{"compound": "KPbRbS2", "space_group": "C2/m, No. 12", "method": "r2SCAN+rVV10", "effective mass of holes in the b direction [m_e]": 0.77, "effective mass of holes in the c direction [m_e]": 3.5, "mh* normal to the bc plane [m_e]": 31}
{"compound": "Cs2GeP2", "space_group": "Ibam, No. 72", "method": "r2SCAN+rVV10", "effective mass of holes in the c direction [m_e]": 0.60, "effective mass of holes in the b direction [m_e]": 1.4, "m*h,a [m_e]": 1.8}